DFT results

Task: estimate the SevenNet-l3i5 (machine-learned potential) result for BaMgS$_2$ (Cmcm, orthorhombic) (remark: without LO-TO splitting).
Answer: highest optical phonon frequency at Γ 388 cm^-1

Task: estimate the HSE result for InGa2AlSb4 (P-42m) (-1% biaxial strain in the (001) plane).
Answer: calculated E$_g$ 0.8 eV